Q: What does r²SCAN give for tetragonal GaCo5Ti2B2 (space group P4/mbm, tetragonal)?
A: The calculated density is 7.66 g cm⁻³, the energy relative to competing phases is 51 meV/atom, the E_coh is 5.31 eV atom⁻¹ and the Fermi-level density of states is 0.40 per eV per atom.

Task: estimate the r²SCAN result for tetragonal Pd7Sm8Sb17 (space group I-4m2, tetragonal) (NM calculation).
Answer: calculated density 8.52 g cm⁻³ and Fermi-level density of states 0.374 per eV per atom

Q: What does r²SCAN give for cubic Al7Cu16Zr6 (space group Fm-3m, cubic)?
A: The calculated density is 6.98 g cm⁻³, the energy relative to competing phases is -38 meV/atom, the E_coh is 4.58 eV atom⁻¹ and the Fermi-level density of states is 0.39 per eV per atom.

Task: estimate the r2SCAN0 result for triclinic Zr15LaCa16O48 (space group P-1, triclinic).
Answer: calculated density 4.68 g cm⁻³ and energy relative to competing phases 40 meV/atom